compound & system & method & remark & infrared intensity per cell for polarization perpendicular to the surface [km/mol] \\
\hline
SiO2(101) (α-cristobalite, 4.9 single silanols/nm²) & band of the O-H stretch of weakly hydrogen-bonded OH bonded to Si (one mode per cell) at the reacting site before the step O-Ru(C5H5)(CO)2* + H2O → O-Ru(OH)(CO)2* + CpH (earlier: RuCpEt(CO)2 binds at O-H and loses Et as C2H6), in-plane cell area of 1.6 nm² & DFT-PBEsol & not checked against measurements & 77 \\